| Crystal | Case | Functional | Remark | Result |
|---|---|---|---|---|
| wurtzite Al0.67Sc0.33N(0001) capacitor with short-circuited Au(111) electrodes | 8 cation planes thick, ordered alloy with zigzag chains of the rarer cation, fcc Au strained to fit the film, abrupt single-domain model | LDA on r2SCAN+rVV10 geometries | not checked against measurements; an electrode reconstructed | out-of-plane electric field in the film (negative if it opposes the polarization) -3.7 MV/cm |
| gaseous VO(OiPr) | name: isopropoxooxovanadium | binary-encounter-Bethe (BEB) theory on Hartree-Fock orbitals with an ωB97M-V threshold | not checked against measurements; its ionization threshold is unsure; Hartree-Fock's electronic state may differ from DFT's | total electron-impact ionization cross section at 10 eV 0.219 Å²; total electron-impact ionization cross section at 12 eV 0.515 Å²; total electron-impact ionization cross section at 15 eV 1.68 Å²; total electron-impact ionization cross section at 20 eV 4.64 Å²; total electron-impact ionization cross section at 30 eV 9.11 Å²; total electron-impact ionization cross section at 50 eV 13.1 Å² |
| interstitial H in amorphous Sn-Zn oxide (Sn:Zn = 1:2) | charge -1, as a hydroxyl whose O is bonded to Sn at 2.01 Å, Zn at 2.01 Å, with the next O 1.75 Å from H | r2SCAN meta-GGA | a learned potential made the glass; this method's wavenumbers just missed their lab check | harmonic O-H stretch wavenumber 3338 cm-1; O-H bond length 0.984 Å; Bader charge of H 0.63 e |
| clean (110)-oriented NiAl surface | C atom (bonded to 3 H and N; C-N 1.44 Å) of intact adsorbed Al(NMe2)3, coverage 1.08 per nm² | RPBE ΔSCF on r2SCAN+rVV10 geometries | its lab check passed, but had no case like this; the hole is probably overscreened in this small cell | core-level C 1s binding energy (from the Fermi level, calibrated to one measured line) 285.05 eV |